Simulation summary

| Crystal | Symmetry | System | Functional | Remark | Magnetic moment [μB/atom] |
|---|---|---|---|---|---|
| PuRu | Pm-3m, cubic | under uniaxial strain of +0.8% in the [110] direction | r²SCAN | doubtful | 2.13 |
| NiPt6Ru | P4/mmm, tetragonal | at the lattice parameters of RuIr6Ni | LDA (VWN) | doubtful | 0.00 |
| Ni3O5Sr2 | Immm, orthorhombic | - | r²SCAN | - | 0.40 |
| Ir4MnMo3 | Cmmm, orthorhombic | at the lattice parameters of V3MnIr4 | r²SCAN | - | 0.34 |